First-principles data

Cr2Ir (Fd-3m) by DFT-r2SCAN -> formation energy 0.04 eV per atom
K2CdThTe2S2 (P2/m) by DFT-HSE06 (remark: doubtful: it includes the strain energy of another functional's geometry) -> formation energy -1.35 eV per atom
Rb2AuCl (Cmcm) by r²SCAN+SOC -> volume 36.6 Å³ per atom
reidite (zirconium orthosilicate), (001) biaxial strain, ε∥ = +2.4%, ε⊥ = 0 by DFT-r2SCAN -> energy relative to the unstrained cell 21.63 meV/atom, mean in-plane stress, positive in tension 13.87 GPa